Calculated properties

Within WC, a substitutional Pb impurity at the Sn site (Pb_Sn) in cubic MgCu₄Sn [F4̄3m] (1 out of 4) is found to have an electronic DOS in a window of about ±0.4 eV centered on the Fermi energy of 0.211 states/eV per atom.
Within DFT-PBEsol, a substitutional Cd impurity at the Zn site (Cd_Zn) in tetragonal Y₂Pd₄ZnSi₃ [P4̄m2] (1 out of 4) is found to have an electronic DOS in a window of about ±0.4 eV centered on the Fermi energy of 0.554 states/eV per atom.
Within DFT-HSE06, Zr5Te4 [I4/m] is found to have an electronic DOS in a window of about ±0.4 eV centered on the Fermi energy of 0.513 states/eV per atom.
A neutral Ba monovacancy (V_Ba) in tetragonal BaRh₂B₂ [I4/mmm] (supercell of 25 atoms) was studied in mBEEF, where its electronic DOS in a window of about ±0.4 eV centered on the Fermi energy equals 0.282 states/eV per atom.
Co2Cu2Ni [C2/m] was studied in MS-PBEl, where its electronic DOS in a window of about ±0.4 eV centered on the Fermi energy equals 0.769 states/eV per atom, its spin polarisation of the electronic states near the Fermi level equals -60.16 % and its maximum spin magnetic moment on a single atom equals 1.900 Bohr magnetons.
A substitutional Ru impurity at the Si site (Ru_Si) in hexagonal YSi₂ (1 out of 16) was studied in DFT-r2SCAN, where its electronic DOS in a window of about ±0.4 eV centered on the Fermi energy equals 0.395 states/eV per atom.
Neutral antisite Zn on the Y sublattice (Zn_Y) (14-fold site) in tetragonal Y₃RhZn₂ [P4/mmm] (supercell of 24 atoms) was studied in MS1, where its electronic DOS in a window of about ±0.4 eV centered on the Fermi energy equals 0.648 states/eV per atom.
Within r²SCAN+rVV10, a substitutional vanadium impurity at the Mn site (site 3 of 3) in tetragonal La₂Mn₃RhP₄ [P4̄m2] (1 out of 9) is found to have an electronic DOS in a window of about ±0.4 eV centered on the Fermi energy of 0.763 states/eV per atom.